{"compound": "wurtzite AlN", "system": "As_Al center, net spin 0 μB at charge 0 and 1 μB at charge -1", "method": "DD-r²SCAN", "remark": "one charge is never the lowest (negative U); the carrier changes its orbital on the way; from an extrapolated curve; such barriers missed their lab check, and real ones can be far lower", "classical capture barrier from the configuration-coordinate curves (electron capture at charge 0) [eV]": 0.00}
{"compound": "monoclinic Ga2O3", "system": "H_i–Li_Ga complex, on the Ga site with 4 O neighbours at a mean 1.84 Å, net spin 1 μB at charge 0 and 0 μB at charge -1", "method": "HISS", "remark": "such barriers missed their lab check, and real ones can be far lower", "classical capture barrier from the configuration-coordinate curves (electron capture at charge 0) [eV]": 0.59, "Marcus capture barrier (electron capture at charge 0) [eV]": 0.70}
{"compound": "rutile O2Ti", "system": "Al_Ti center, net spin 2 μB at charge +1 and 1 μB at charge 0", "method": "DD-r²SCAN", "remark": "the carrier changes its orbital on the way; depends on the cell's size; the host also self-traps holes; from an extrapolated curve; such barriers missed their lab check, and real ones can be far lower", "classical capture barrier from the configuration-coordinate curves (hole capture at charge 0) [eV]": 0.14, "Marcus capture barrier (hole capture at charge 0) [eV]": 0.15}
{"compound": "diamond cubic Si", "system": "Cu_i–Zn_Si complex, net spin 2 μB at charge +1 and 1 μB at charge 0", "method": "HISS", "remark": "the spin is unsure; from an extrapolated curve; such barriers missed their lab check, and real ones can be far lower", "classical capture barrier from the configuration-coordinate curves (electron capture at charge +1) [eV]": 1.76, "classical capture barrier from the configuration-coordinate curves (hole capture at charge 0) [eV]": 0.00}
{"compound": "InGaZnO4", "space_group": "P2/m", "system": "interstitial F next to interstitial F, with its cations ordered, net spin 0 μB at charge 0 and 1 μB at charge -1, in a metastable form at charge 0", "method": "DD-r²SCAN", "remark": "a lower electronic state was found; it has rearranged away from the named sites; one charge is never the lowest (negative U); one vibration describes it poorly; from an extrapolated curve; such barriers missed their lab check, and real ones can be far lower", "classical capture barrier from the configuration-coordinate curves (electron capture at charge 0) [eV]": 1.49}
{"compound": "MgO", "space_group": "Fm-3m", "system": "Au on Mg's site, net spin 0 μB at charge +3 and 1 μB at charge +2", "method": "HISS", "remark": "such barriers missed their lab check, and real ones can be far lower", "classical capture barrier from the configuration-coordinate curves (hole capture at charge +2) [eV]": 0.03, "Marcus capture barrier (hole capture at charge +2) [eV]": 0.03}
{"compound": "C-type O3Sc2", "system": "H_i center, net spin 1 μB at charge 0 and 0 μB at charge -1", "method": "DD-r²SCAN", "remark": "one charge is never the lowest (negative U); from an extrapolated curve; such barriers missed their lab check, and real ones can be far lower", "classical capture barrier from the configuration-coordinate curves (hole capture at charge -1) [eV]": 0.33}
{"compound": "hexagonal La2O3", "space_group": "P-3m1", "system": "Cr on La's site, net spin 5 μB at charge -2 and 4 μB at charge -3", "method": "HISS", "remark": "one charge is never the lowest (negative U); the spin is unsure; it has rearranged away from the named sites; such barriers missed their lab check, and real ones can be far lower", "classical capture barrier from the configuration-coordinate curves (electron capture at charge -2) [eV]": 0.09}
{"compound": "alpha-quartz SiO2", "space_group": "P3221", "system": "As on Si's site next to C on O's site, net spin 0 μB at charge +1 and 1 μB at charge 0", "method": "DFT (r2SCAN)", "remark": "it has rearranged away from the named sites; the same atoms are lower as another defect; such barriers missed their lab check, and real ones can be far lower", "classical capture barrier from the configuration-coordinate curves (electron capture at charge +1) [eV]": 2.12, "Marcus capture barrier (electron capture at charge +1) [eV]": 1.85, "classical capture barrier from the configuration-coordinate curves (hole capture at charge 0) [eV]": 0.14, "Marcus capture barrier (hole capture at charge 0) [eV]": 0.10}
{"compound": "alpha-quartz GeO2", "space_group": "P3121", "system": "P on Ge's site, net spin 1 μB at charge 0 and 0 μB at charge -1", "method": "HISS", "remark": "one charge is never the lowest (negative U); such barriers missed their lab check, and real ones can be far lower", "classical capture barrier from the configuration-coordinate curves (electron capture at charge 0) [eV]": 0.03, "Marcus capture barrier (electron capture at charge 0) [eV]": 0.03, "Marcus capture barrier (hole capture at charge -1) [eV]": 2.38}
{"compound": "alpha-Al2O3", "space_group": "R-3c, no. 167", "system": "Ni_Al center, net spin 2 μB at charge -1 and 1 μB at charge -2", "method": "DD-r²SCAN", "remark": "such barriers missed their lab check, and real ones can be far lower", "classical capture barrier from the configuration-coordinate curves (electron capture at charge -1) [eV]": 0.00, "Marcus capture barrier (electron capture at charge -1) [eV]": 0.00}
{"compound": "4H-SiC", "space_group": "P63mc", "system": "Mg on Si's site next to interstitial C, on the quasi-cubic site of Si, net spin 1 μB at charge -1 and 0 μB at charge -2", "method": "DFT (r2SCAN)", "remark": "such barriers missed their lab check, and real ones can be far lower", "classical capture barrier from the configuration-coordinate curves (electron capture at charge -1) [eV]": 0.00, "Marcus capture barrier (electron capture at charge -1) [eV]": 0.00, "Marcus capture barrier (hole capture at charge -2) [eV]": 1.53}
{"compound": "Si2N2O", "space_group": "Cmc21", "system": "F on O's site, net spin 1 μB at charge 0 and 0 μB at charge -1, in a metastable form at charge 0", "method": "HISS", "remark": "one charge is never the lowest (negative U); it has rearranged away from the named sites; one vibration describes it poorly; such barriers missed their lab check, and real ones can be far lower", "classical capture barrier from the configuration-coordinate curves (electron capture at charge 0) [eV]": 0.05, "Marcus capture barrier (electron capture at charge 0) [eV]": 0.06, "Marcus capture barrier (hole capture at charge -1) [eV]": 0.06}
{"compound": "ordered Hf0.5Zr0.5O2", "space_group": "Pc, no. 7", "system": "N_i center, net spin 0 μB at charge +1 and 1 μB at charge 0", "method": "hybrid DFT (HSE06)", "remark": "one vibration describes it poorly; from an extrapolated curve; such barriers missed their lab check, and real ones can be far lower", "classical capture barrier from the configuration-coordinate curves (electron capture at charge +1) [eV]": 0.05}
{"compound": "beta-N4Si3", "system": "Ti_Si–Mg_Si complex, net spin 0 μB at charge 0 and 1 μB at charge -1, in a metastable form at charge -1", "method": "DD-r²SCAN", "remark": "one vibration describes it poorly; the carrier changes its orbital on the way; such barriers missed their lab check, and real ones can be far lower", "classical capture barrier from the configuration-coordinate curves (hole capture at charge -1) [eV]": 0.15}
{"compound": "wurtzite GaN", "system": "Va_N–B_Ga complex, net spin 0 μB at charge +3 and 1 μB at charge +2", "method": "DFT (r2SCAN)", "remark": "one charge is never the lowest (negative U); from an extrapolated curve; such barriers missed their lab check, and real ones can be far lower", "classical capture barrier from the configuration-coordinate curves (electron capture at charge +3) [eV]": 0.38}
{"compound": "2H-WSe2", "space_group": "P63/mmc", "system": "Re on W's site, net spin 0 μB at charge +1 and 1 μB at charge 0", "method": "DD-r²SCAN", "remark": "from an extrapolated curve; such barriers missed their lab check, and real ones can be far lower", "classical capture barrier from the configuration-coordinate curves (electron capture at charge +1) [eV]": 0.08, "Marcus capture barrier (electron capture at charge +1) [eV]": 0.03, "Marcus capture barrier (hole capture at charge 0) [eV]": 0.84}
{"compound": "wurtzite OZn", "system": "C_O center, net spin 0 μB at charge +4 and 1 μB at charge +3", "method": "hybrid DFT (HSE06)", "remark": "the same atoms are lower as another defect; one charge is never the lowest (negative U); an unsure charge correction; from an extrapolated curve; such barriers missed their lab check, and real ones can be far lower", "classical capture barrier from the configuration-coordinate curves (electron capture at charge +4) [eV]": 0.00, "Marcus capture barrier (electron capture at charge +4) [eV]": 0.00, "Marcus capture barrier (hole capture at charge +3) [eV]": 0.01}
{"compound": "cubic GaP", "system": "Ta_Ga center, net spin 1 μB at charge +1 and 2 μB at charge 0", "method": "hybrid DFT (HSE06)", "remark": "from an extrapolated curve; such barriers missed their lab check, and real ones can be far lower", "classical capture barrier from the configuration-coordinate curves (hole capture at charge 0) [eV]": 1.23}
{"compound": "bixbyite In2O3", "space_group": "Ia-3, no. 206", "system": "N_O center, net spin 1 μB at charge 0 and 0 μB at charge -1", "method": "DFT (r2SCAN)", "remark": "such barriers missed their lab check, and real ones can be far lower", "classical capture barrier from the configuration-coordinate curves (electron capture at charge 0) [eV]": 0.07, "Marcus capture barrier (electron capture at charge 0) [eV]": 0.06}
{"compound": "Ge-I", "system": "N_Ge–C_Ge complex, net spin 1 μB at charge 0 and 0 μB at charge -1", "method": "hybrid DFT (HSE06)", "remark": "from an extrapolated curve; such barriers missed their lab check, and real ones can be far lower", "classical capture barrier from the configuration-coordinate curves (hole capture at charge -1) [eV]": 0.12}
{"compound": "zinc-blende SZn", "space_group": "F-43m, no. 216", "system": "vanadium-for-Zn substitution, net spin 2 μB at charge +1 and 3 μB at charge 0", "method": "DFT (r2SCAN)", "remark": "from an extrapolated curve; such barriers missed their lab check, and real ones can be far lower", "classical capture barrier from the configuration-coordinate curves (electron capture at charge +1) [eV]": 0.39}
{"compound": "monoclinic HfO2", "space_group": "P21/c, no. 14", "system": "H_i–In_Hf complex, net spin 1 μB at charge -1 and 0 μB at charge -2, in a metastable form at charge -2", "method": "DD-r²SCAN", "remark": "one charge is never the lowest (negative U); a lower electronic state was found; the pair isn't bound at some charges; such barriers missed their lab check, and real ones can be far lower", "classical capture barrier from the configuration-coordinate curves (electron capture at charge -1) [eV]": 0.07, "Marcus capture barrier (electron capture at charge -1) [eV]": 0.08}
{"compound": "zircon-type HfO4Si", "system": "Bi_Hf center, net spin 1 μB at charge 0 and 0 μB at charge -1", "method": "DD-r²SCAN", "remark": "such barriers missed their lab check, and real ones can be far lower", "classical capture barrier from the configuration-coordinate curves (hole capture at charge -1) [eV]": 1.00, "Marcus capture barrier (hole capture at charge -1) [eV]": 0.71}